tetragonal AlF4Tl in P4/mmm, uniaxial [001] strain of +3%
functional: HSE06@PBE
calculated band gap: 5.4 eV

orthorhombic CuNi3 in Cmmm
functional: LDA
volume: 10 Å³ per atom

wurtzite-derived N2SiZn, (010) in-plane biaxial strain of +2.4%
functional: PBEsol
energy relative to the unstrained cell: 14.82 meV/atom
mean in-plane stress, positive in tension: 9.578 GPa

BaSrF2Br2 in R-3m
functional: PBEsol
density: 4.183 g/cm³
mean distance to the nearest neighbour: 2.839 Å
lattice constant a: 4.245 Å
lattice constant c: 32.27 Å
mean distance from the Br site to its 7 nearest neighbours: 3.391 Å